Simulation summary

decomposition of Co(CH2CHCH2)(CO)3* to Co(CO)3* + CH2CHCH2* on I-covered Co/Si-terminated CoSi(100) at 5.1 I/nm², A = 1.56 nm²
functional: rev-vdW-DF2
Co–C distance in the transition state, breaking bond: 2.97 angstrom
magnitude of the imaginary vibrational wavenumber at the saddle point, slab kept rigid: 98 cm⁻¹
net adsorbate charge at the transition state from Bader analysis: -0.96 e
zero-point energy contribution to the forward activation barrier: -0.03 eV